DFT results

| crystal | space group | system | theory | remark | classical migration barrier in the [001] direction (no zero-point correction) [eV] | activation energy for migration parallel to [001] including r2SCAN zero-point energy [eV] |
|---|---|---|---|---|---|---|
| MoP | P-6m2 | B migration by the interstitial mechanism | RPBE on rescaled r2SCAN geometries | not checked against measurements | 0.74 | 0.71 |